Crystal & System & Theory & Remark & Energy of the initial state relative to the neutral site alone and H2O in the gas [eV] & Energy of the transition state relative to the neutral site alone and H2O in the gas [eV] & Energy of the final state relative to the neutral site alone and H2O in the gas [eV] \\
\hline
oxygen vacancy near the interface between a HfO2/SiO2 stack and Si0.75Ge0.25(001) strained to the silicon lattice & 1.2 Å into the amorphous SiO2 from interface 1, the upper (001) face of Si0.75Ge0.25 against SiO2, total charge 0, reaction: Si-Si + H2O → Si-OH + H-Si & r²SCAN+rVV10 & one path at one site in one model; may include a change elsewhere in the stack; not checked against measurements & -0.46 & 0.16 & -2.37 \\